Calculated properties

H2O* → OH* + H* on O-precovered, Si-terminated tetragonal MoSi2(112) (12.1 O/nm²), lateral cell area: 1.24 nm² by harmonic transition-state theory on optB88-vdW//rev-vdW-DF2 (remark: the same calculation in rev-vdW-DF2 missed its lab check on clean surfaces' barriers; the surface itself rearranges; the layer rearranges into a higher form than its reference, and a lower one may exist; the layer has a lower arrangement that the search missed; may include a further rebuilding of the surface) → log10 of the reverse reaction rate per site in s⁻¹ at unit coverages and 300 °C -0.7
step in which adsorbed RuCl4 and adsorbed AlH2 react to give adsorbed AlH2Cl and adsorbed RuCl3 on Al-terminated RuAl(100) by harmonic transition-state theory on RPBE//rev-vdW-DF2 (remark: a bond is so stretched that an adsorbate may be little more than its pieces) → log10 of the reverse reaction rate per site in s⁻¹ at unit coverages and 300 °C -1.3
the reaction SiH3SiHSiH3* → SiH3SiH* + SiH3* on Si/Ti-terminated C54-TiSi2(131) (axes a < b < c) by harmonic transition-state theory on optB88-vdW//rev-vdW-DF2 (remark: the same calculation in rev-vdW-DF2 missed its lab check on barriers; an adsorbate has partly split; the saddle has no imaginary mode on a rigid slab; the barrier may be too low, as DFT didn't follow the whole path) → log10 of the reverse reaction rate per site in s⁻¹ at unit coverages and 300 °C 5.6
reaction IrF* → Ir* + F* on Ir(211) precovered with 7.3 CO per nm², lateral cell area: 1.09 nm² by harmonic transition-state theory on rev-vdW-DF2 (remark: this method missed its lab check on clean surfaces' barriers; the layer rearranges into a lower form than its reference; the layer has a lower arrangement that the search missed) → log10 of the reverse reaction rate per site in s⁻¹ at unit coverages and 300 °C 10.8
elementary step SiH3I* → SiH2I* + H* on the Ni-terminated (100) surface of δ-Ni2Si (axes b < a < c) by harmonic transition-state theory on rev-vdW-DF2 (remark: this method missed its lab check on barriers; a pose with a barely broken bond is lower; it probably has a faster way to split) → log10 of the reverse reaction rate per site in s⁻¹ at unit coverages and 300 °C 10.5
elementary step CH3CH(CH3)CH(CH3)CH3* + * → CH3CH(CH3)C(CH3)CH3* + H* on Ru(10-15) by harmonic transition-state theory on RPBE//rev-vdW-DF2 → log10 of the reverse reaction rate per site in s⁻¹ at unit coverages and 300 °C 5.8, common logarithm of the reaction probability per molecule striking the surface from the gas at 300 °C -13.2
elementary step BH2I* + * → BH2* + I* on Mo(321) by harmonic transition-state theory on r²SCAN+rVV10//rev-vdW-DF2 (remark: the same calculation in rev-vdW-DF2 missed its lab check on barriers; no saddle was found on the path) → log10 of the reverse reaction rate per site in s⁻¹ at unit coverages and 300 °C -0.6, common logarithm of the reaction probability per molecule striking the surface from the gas at 300 °C 0.0
reaction Ti(NH2)(Cp)* + H* → Ti(NH2)* + CpH* on N/Ti-terminated TiN(100) by harmonic transition-state theory on rev-vdW-DF2 (remark: this method missed its lab check on barriers; only an estimate, as no saddle converged) → log10 of the reverse reaction rate per site in s⁻¹ at unit coverages and 300 °C 12.1
Rh(C2H5)F5* + H* -> RhF5* + C2H6* on Al/Rh-terminated RhAl (110) by harmonic transition-state theory on RPBE//rev-vdW-DF2 (remark: the program warned about an electronic state; only an estimate, as no saddle converged; a reactant or product has no intact minimum) → log10 of the reverse reaction rate per site in s⁻¹ at unit coverages and 300 °C -19.3
the reaction CO* → C* + O* on Si-terminated NbSi2(10-12) by harmonic transition-state theory on optB88-vdW//rev-vdW-DF2 (remark: the same calculation in rev-vdW-DF2 missed its lab check on barriers; the surface itself rearranges) → log10 of the reverse reaction rate per site in s⁻¹ at unit coverages and 300 °C -6.0
the reaction AlH(CH3)2Br* → Al(CH3)2Br* + H* on Al-terminated Al3Ti(110) by harmonic transition-state theory on r²SCAN+rVV10//rev-vdW-DF2 (remark: the same calculation in rev-vdW-DF2 missed its lab check on barriers; an adsorbate has partly split) → log10 of the reverse reaction rate per site in s⁻¹ at unit coverages and 300 °C 13.1
reaction ScBr* → Sc* + Br* on Al/Sc-terminated Al3Sc(111) precovered with 12.1 N per nm², lateral cell area: 1.16 nm² by harmonic transition-state theory on r²SCAN+rVV10//rev-vdW-DF2 (remark: the same calculation in rev-vdW-DF2 missed its lab check on clean surfaces' barriers; the surface itself rearranges; the layer rearranges into a higher form than its reference, and a lower one may exist; the layer rearranges into a lower form than its reference; an adsorbed state may be short-lived; the layer has a lower arrangement that the search missed; the barrier may be too high, as the path starts above the reactants' lowest state; the saddle has no imaginary mode on a rigid slab; may include a further rebuilding of the surface) → log10 of the reverse reaction rate per site in s⁻¹ at unit coverages and 300 °C 7.3
decomposition of chemisorbed or physisorbed SiHCl to surface-bound SiCl and H on Si/Ti-terminated Ti5Si3(0001) by harmonic transition-state theory on RPBE//rev-vdW-DF2 (remark: its magnetic state may differ from rev-vdW-DF2's; the program warned about an electronic state; the barrier may be too low, as DFT didn't follow the whole path) → log10 of the reverse reaction rate per site in s⁻¹ at unit coverages and 300 °C 1.7
the reaction HCN* → CN* + H* on Cu(111) by harmonic transition-state theory on RPBE//rev-vdW-DF2 → log10 of the reverse reaction rate per site in s⁻¹ at unit coverages and 300 °C 2.0, common logarithm of the reaction probability per molecule striking the surface from the gas at 300 °C -11.1
Ti(C2H4)Cl3* → TiCl3* + C2H4* on the Al-terminated γ-TiAl (110) surface by harmonic transition-state theory on RPBE//rev-vdW-DF2 (remark: may include the slab's own magnetism) → log10 of the reverse reaction rate per site in s⁻¹ at unit coverages and 300 °C 12.9
the reaction cyclo[CH(SiH3)CHCHCHCH]* → cyclo[CH(SiH2)CHCHCHCH]* + H* on Si-terminated MnP-type RhSi(011) (axes b < a < c) by harmonic transition-state theory on RPBE//rev-vdW-DF2 (remark: the barrier may be too low, as DFT didn't follow the whole path; it probably has a faster way to split) → log10 of the reverse reaction rate per site in s⁻¹ at unit coverages and 300 °C 2.6, common logarithm of the reaction probability per molecule striking the surface from the gas at 300 °C -6.0